DFT results

compound & case & theory & remark & length of the hop over the barrier [Å] & largest net move of an atom of the glass in the hop over the barrier [Å] & barrier of that single hop from its shallower side (at coarser settings) [eV] & barrier of that single hop from its deeper side (at coarser settings) [eV] \\
\hline
organosilicate glass (SiCOH) with one methyl group to three Si (modelled as Si30C10O55H30) & one Cl2 molecule, at one cell's bottleneck, in a ring of 9 Si and 9 O atoms, centred 2.11 Å from the nearest atom of the undisturbed glass, closest contact Cl to O 2.58 Å & r2SCAN+rVV10 & the glass is a bond-switching model; a lower path may be missing & 5.6 & 1.3 & 0.42 & 1.31 \\
amorphous SiO2 & one Xe atom, at one cell's bottleneck, in a ring of 9 Si and 9 O atoms, centred 2.21 Å from the nearest atom of the undisturbed glass, closest contact Xe to O 2.81 Å & r2SCAN+rVV10 & a learned potential made the glass & 6.3 & 0.8 & 1.98 & 2.88 \\
a-SiOCN containing 11 at.% H (Si$_{40}$O$_{40}$N$_{18}$C$_{10}$H$_{14}$ cell) & one Ar atom, at the bottleneck of one simulation cell, within a ring of 7 Si, 2 N and 5 O, centered 1.81 Å from the nearest atom of the unperturbed glass, shortest contact Ar···O 2.50 Å & r2SCAN+rVV10 & the glass is a bond-switching model & 7.7 & 0.0 & 2.91 & 2.92 \\
organosilicate glass (SiCOH) with 25% of its bridges as Si-CH$_{2}$-Si (Si$_{32}$C$_{16}$O$_{48}$H$_{32}$ model) & one NH3 molecule, at the bottleneck of one simulation cell, within a ring of 9 Si, 3 C and 6 O, centered 2.07 Å from the nearest atom of the unperturbed glass, shortest contact H···O 1.94 Å & r2SCAN+rVV10 & the glass is a bond-switching model & 3.7 & 1.5 & 0.32 & 0.61 \\
organosilicate glass (SiCOH) with CH3/Si = 1 (Si$_{22}$C$_{22}$O$_{33}$H$_{66}$ model) & one HF molecule, single-cell bottleneck, center-to-nearest-atom distance 1.32 Å in the pristine glass, closest approach 1.54 Å between H and O & r2SCAN+rVV10 & the glass is a bond-switching model; a lower path may be missing & 5.0 & 1.6 & 0.23 & 0.34 \\
OSG network (SiCOH) of composition Si$_{27}$C$_{18}$O$_{45}$H$_{54}$ with 1.5 silicon atoms per CH3 group & one HF molecule, bottleneck geometry for a single cell: centre to nearest atom of the empty glass 2.43 Å, shortest guest–glass separation H···H 2.20 Å & r2SCAN+rVV10 & the glass is a bond-switching model; a lower path may be missing & 2.0 & 0.5 & 0.05 & 0.10 \\
amorphous silicon oxycarbide with 9% C and no H (modelled as Si42C10O64) & one HCl molecule, at one cell's bottleneck, in a ring of 7 Si and 7 O atoms, centred 2.33 Å from the nearest atom of the undisturbed glass, closest contact H to O 2.19 Å & r2SCAN+rVV10 & the glass is a bond-switching model; for the intact gas, which may also react with the glass & 7.5 & 0.2 & 1.11 & 1.53 \\
Al$_{2}$SiO$_{5}$ in non-crystalline form & one N2 molecule, at the bottleneck of one cell, ring of 2 Al, 3 Si and 5 O atoms, centered 1.59 Å from the nearest atom of the unperturbed glass, shortest N–Al distance 2.05 Å & r2SCAN+rVV10 & a learned potential made the glass & 4.9 & 0.7 & 2.43 & 2.61 \\
borophosphosilicate glass with three B and two P to 14 Si (modelled as Si28B6P4O75) & one N2 molecule, at one cell's bottleneck, in a ring of 7 Si, 1 B, 3 P and 11 O atoms, centred 2.39 Å from the nearest atom of the undisturbed glass, closest contact N to O 2.58 Å & r2SCAN+rVV10 & the glass is a bond-switching model & 5.6 & 0.5 & 0.34 & 0.53 \\
a-SiBCN containing 8 at.% H (Si$_{28}$B$_{24}$N$_{54}$C$_{8}$H$_{10}$ cell) & one NH3 molecule, single-cell bottleneck, center-to-nearest-atom distance 1.35 Å in the pristine glass, closest approach 1.63 Å between N and H & r2SCAN+rVV10 & the glass is a bond-switching model; for the intact gas, which may also react with the glass; the gas only turns or shifts at the saddle; the barrier is only a lower bound for its path; a lower path may be missing & 0.1 & 0.2 & 1.06 & 1.07 \\
a-SiC:H with 42 at.% H (modeled as Si$_{40}$C$_{44}$H$_{60}$) & one Ne atom, at the bottleneck found in one amorphous cell, encircled by 12 Si and 12 C atoms, centered 1.52 Å from the closest unperturbed network atom, Ne and H making the closest contact at 1.95 Å & r2SCAN+rVV10 & the glass is a bond-switching model & 4.4 & 0.3 & 0.76 & 1.02 \\
Si$_{44}$N$_{62}$H$_{26}$ model of a-SiN:H with 20% hydrogen content & one He atom, at the bottleneck found in one amorphous cell, encircled by 6 Si and 6 N atoms, centered 1.65 Å from the closest unperturbed network atom, He and H making the closest contact at 1.76 Å & r2SCAN+rVV10 & the glass is a bond-switching model & 5.5 & 0.1 & 0.93 & 0.99 \\
a-SiO$_{2}$ (1 OH per 6 Si, Si$_{36}$O$_{75}$H$_{6}$ supercell) & one CO molecule, at the bottleneck found in one amorphous cell, encircled by 12 Si and 12 O atoms, centered 0.5 Å from the closest unperturbed network atom, C and H making the closest contact at 2.50 Å & r2SCAN+rVV10 & the glass is a bond-switching model; the top is approximate, as no saddle converged & 4.4 & 1.4 & 0.14 & 0.19 \\
HfSiO$_{4}$ in non-crystalline form & one Kr atom, at the bottleneck of one simulation cell, within a ring of 4 Hf, 2 Si and 6 O, centered 2.04 Å from the nearest atom of the unperturbed glass, shortest contact Kr···O 2.67 Å & r2SCAN+rVV10 & a learned potential made the glass; the top is approximate, as no saddle converged & 5.3 & 0.8 & 0.99 & 1.63 \\
hydrogenated amorphous Si network (H$_{12}$Si$_{108}$) in which 10% of the atoms are H & one N2 molecule, site: one cell's bottleneck, ring: 16 Si, center to nearest atom of undisturbed glass: 1.34 Å, shortest contact: N–H 2.07 Å & r2SCAN+rVV10 & a learned potential made the glass; for the intact gas, which may also react with the glass & 5.8 & 0.3 & 1.41 & 1.58 \\
Si$_{32}$P$_{4}$O$_{74}$ supercell representing PSG with Si/P = 8 & one Ar atom, at the bottleneck of one simulation cell, within a ring of 9 Si, 1 P and 10 O, centered 2.23 Å from the nearest atom of the unperturbed glass, shortest contact Ar···O 2.70 Å & r2SCAN+rVV10 & the glass is a bond-switching model & 6.4 & 0.2 & 0.96 & 1.15 \\
a-SiCN:H (39 at.% H, Si$_{36}$N$_{22}$C$_{28}$H$_{54}$) & one HF molecule, bottleneck geometry for a single cell: centre to nearest atom of the empty glass 1.91 Å, shortest guest–glass separation H···H 1.88 Å & r2SCAN+rVV10 & the glass is a bond-switching model; for the intact gas, which may also react with the glass & 1.8 & 0.4 & 0.10 & 0.44 \\
Al$_{2}$O$_{3}$ in non-crystalline form & one H2 molecule, at the diffusion-path bottleneck for a single cell, surrounding ring of 4 Al and 4 O, nearest atom of the undisturbed glass 1.73 Å from the centre, closest gas–glass pair H–Al at 1.83 Å & r2SCAN+rVV10 & a learned potential made the glass & 5.0 & 0.1 & 2.05 & 2.19 \\
hydrogenated amorphous carbon (a-C:H) with 36% H (modelled as C96H54) & one H2 molecule, at one cell's bottleneck, in a ring of 21 C atoms, centred 1.46 Å from the nearest atom of the undisturbed glass, closest contact H to H 1.82 Å & r2SCAN+rVV10 & the glass is a bond-switching model & 5.1 & 0.1 & 0.63 & 0.79 \\
amorphous fluorinated silicon oxide (SiOF) with 7 at.% fluorine (simulation cell Si$_{36}$F$_{8}$O$_{68}$) & one HCl molecule, diffusion bottleneck of a single cell, in an Si8O8 ring, centered 2.35 Å from the closest atom of the guest-free glass, closest contact d(H–O) = 1.61 Å & r2SCAN+rVV10 & the glass is a bond-switching model & 4.6 & 0.4 & 0.20 & 0.77 \\
Si$_{2}$N$_{2}$O in non-crystalline form & one He atom, at the bottleneck of one simulation cell, within a ring of 5 Si, 3 N and 2 O, centered 1.58 Å from the nearest atom of the unperturbed glass, shortest contact He···O 1.99 Å & r2SCAN+rVV10 & a learned potential made the glass & 7.1 & 0.1 & 1.16 & 1.55 \\
amorphous SiOₓ with x = 1.5 (modelled as Si44O66) & one H2O molecule, at one cell's bottleneck, in a ring of 6 Si and 6 O atoms, centred 2.13 Å from the nearest atom of the undisturbed glass, closest contact H to O 1.79 Å & r2SCAN+rVV10 & the glass is a bond-switching model & 6.5 & 0.1 & 1.23 & 1.32 \\
amorphous TiO2 & one Ar atom, at one cell's bottleneck, in a ring of 5 Ti and 5 O atoms, centred 1.36 Å from the nearest atom of the undisturbed glass, closest contact Ar to O 2.40 Å & r2SCAN+rVV10 & a learned potential made the glass & 2.7 & 1.3 & 0.45 & 1.16 \\
GeS$_{2}$ in non-crystalline form & one He atom, single-cell bottleneck, center-to-nearest-atom distance 2.71 Å in the pristine glass, closest approach 2.75 Å between He and S & r2SCAN+rVV10 & a learned potential made the glass & 3.5 & 0.2 & 0.06 & 0.07 \\